## W₂V₂S₅Te₃ (Cm), (100) in-plane biaxial strain of +2.4%, no out-of-plane cell relaxation
r²SCAN+D3(BJ) results
D(E) averaged from about 0.4 eV below to about 0.4 eV above EF: 0.399 states/eV per atom
E_strained − E_unstrained: 14.97 meV per atom
mean biaxial stress (tension positive): 4.772 GPa

## Ti₃Ta₃Al₂C₄ (P3̄m1)
PW91 results
D(E) averaged from about 0.4 eV below to about 0.4 eV above EF: 0.315 states/eV per atom

## Hf₂WMo₃N₆ (P3m1), -2.25% equibiaxial strain in (0001)
PBEsol results
D(E) averaged from about 0.4 eV below to about 0.4 eV above EF: 0.327 states/eV per atom
E_strained − E_unstrained: 22.86 meV per atom
mean biaxial stress (tension positive): -16.20 GPa

## Co₃N₄ (Fd3̄m)
SCAN results
D(E) averaged from about 0.4 eV below to about 0.4 eV above EF: 0.561 states/eV per atom

## LiInIr₄O₈ (F4̄3m), +2% equibiaxial strain in (001)
TPSS results
D(E) averaged from about 0.4 eV below to about 0.4 eV above EF: 0.302 states/eV per atom

## Nb₂TiWO₈ (Cm), +1.5% [001] uniaxial strain
PBEsol results
D(E) averaged from about 0.4 eV below to about 0.4 eV above EF: 0.334 states/eV per atom
tension-positive uniaxial stress: 2.262 GPa

## EuSi2 (P4132)
PBEsol results
D(E) averaged from about 0.4 eV below to about 0.4 eV above EF: 1.678 states/eV per atom
spin polarization near the Fermi level: 88.60 %
highest spin magnetic moment among all atomic sites: 6.559 Bohr magnetons

## NbNi₉Al₂ (P4/mmm), +0.75% [100] uniaxial strain
PBEsol results
remark: doubtful
D(E) averaged from about 0.4 eV below to about 0.4 eV above EF: 0.501 states/eV per atom